Q: What does HSE06 on r²SCAN geometries give for an O atom (bonded to 1 Ga and 2 Zn; 3.66 Å from the defect) at an O vacancy (charge +2; the missing O was bonded to 1 In and 2 Ga; nearest metals In at 2.1 Å, Ga at 2.6 Å, Ga at 2.6 Å, In at 3.3 Å and Zn at 3.4 Å) in InGaZnO4 (amorphous, low density, 5.53 g/cm³) (remark: such values missed their lab check; a learned potential made the glass)?
A: The quadrupole coupling C_Q of ¹⁷O is 4.32 MHz.